- zirconium tin germanide (ZrSnGe2) (P21/c, monoclinic): DFT-r2SCAN net moment 0.00 μB per atom
- nickel vanadium chloride (NiVCl6) (R3, rhombohedral): r2SCAN+U (remark: the magnetic order is undecided) net moment 0.12 μB per atom
- Au2ScRuO6 (Cmmm): DFT-r2SCAN net moment 0.00 μB per atom
- molybdenum technetium oxide (MoTcO5) (C2, monoclinic): r2SCAN+U net moment 0.00 μB per atom
- TiGa3Si2 (P6322): DFT-r2SCAN net moment 0.00 μB per atom
- Na4WO5 (P-1): DFT-r2SCAN net moment 0.00 μB per atom
- Sr-Mg compound Sr4Mg3 (I4/mmm, tetragonal): DFT-r2SCAN net moment 0.00 μB per atom
- copper zinc oxide (Cu2ZnO2) (P1, triclinic): DFT-r2SCAN net moment 0.00 μB per atom
- Ba2Sr2BiSbTe (Pmc21, orthorhombic): r2SCAN+rVV10 net moment 0.00 μB per atom
- Ag3Cd2Al3O8 (P-4): DFT-r2SCAN net moment 0.00 μB per atom
- Sc2Rh3In (P-3m1): DFT-r2SCAN net moment 0.00 μB per atom
- barium scandium indium nitride (Ba3ScInN4) (P21/c, monoclinic): DFT-r2SCAN net moment 0.00 μB per atom
- europium hafnium antimonide (Eu3Hf3Sb4) (P-6m2, hexagonal): DFT-r2SCAN (remark: the magnetic order is undecided) net moment 2.11 μB per atom
- YSc2N3 (P-3m1): DFT-HSE06 net moment 0.00 μB per atom
- titanium tungsten boride (TiWB2) (Amm2, orthorhombic): DFT-r2SCAN net moment 0.00 μB per atom
- bismuth copper indium oxide (Bi2CuInO6) (Pbca, orthorhombic): HSE06+D3 net moment 0.00 μB per atom
- bismuth arsenide (C2/m, monoclinic): r2SCAN+rVV10 net moment 0.00 μB per atom
- MgZr2CN2 (P-3m1, trigonal): DFT-r2SCAN net moment 0.00 μB per atom
- As5F3 (P-3): r2SCAN+rVV10 net moment 0.00 μB per atom
- yttrium boride (Y7B3) (Cmcm, orthorhombic): DFT-r2SCAN net moment 0.00 μB per atom
- Zn3TeS2 (Cc, monoclinic): DFT-r2SCAN net moment 0.00 μB per atom
- scandium indium oxide (ScIn3O6) (Pcca, orthorhombic): DFT-r2SCAN net moment 0.00 μB per atom
- chromium titanium nitride (Cr2TiN2) (C2/m, monoclinic): DFT-r2SCAN net moment 0.00 μB per atom
- In3MoO6 (R3): r2SCAN+U net moment 0.00 μB per atom